{"compound": "Bi2Ca2Se5", "space_group": "P-3m1", "system": "N_Se defect, 2d position, fractional coordinates 1/3, 2/3, 0.41", "method": "DFT-HSE06", "(0/−) defect level above the top of the valence band [eV]": 0.01, "(0/−) defect level below the bottom of the conduction band [eV]": 1.43}
{"compound": "C6MoTi5(131)", "space_group": "C2/m", "system": "outermost layer C6MoTi5, subsurface C6MoTi5", "method": "DFT-r2SCAN", "E_vac − EF [eV]": 4.0}
{"compound": "Nd3Pt7Sb4(100)", "space_group": "C2/m", "system": "outermost layer NdPtSb, subsurface Sb", "method": "DFT-r2SCAN", "Δz of surface Pt (positive away from the slab center) [Å]": -0.45, "Δz of surface Sb (positive away from the slab center) [Å]": 0.34, "Δz of surface Nd (positive away from the slab center) [Å]": -0.10}
{"compound": "Er2O2Se", "space_group": "P-3m1", "system": "(01-11) surface, ending in O over Er, from the bulk band edges", "method": "DFT-r2SCAN", "remark": "4f levels left out", "IP [eV]": 5.2}
{"compound": "Tl6SCl4", "space_group": "P4/mnc", "system": "(100) surface, ending in half a plane of Tl2S over Tl, from the bulk band edges", "method": "DFT-HSE06", "electron affinity χ [eV]": 2.8}
{"compound": "Heusler Au2InSc(100)", "system": "outermost layer 2 Au, subsurface ScIn", "method": "DFT-r2SCAN", "E_vac − EF [eV]": 4.7}
{"compound": "Gd3YO6", "space_group": "R-3", "system": "(14-50) surface, ending in O (out of GdO) over O, Gd (out of GdO) and Gd4Y2O8, from the bulk band edges", "method": "DFT-HSE06", "IP [eV]": 6.1}
{"compound": "Ti2Ni2GaSb", "space_group": "I-42d", "system": "(001) surface, ending in half a plane of Ni over Ti", "method": "DFT-r2SCAN", "E_vac − EF [eV]": 3.9}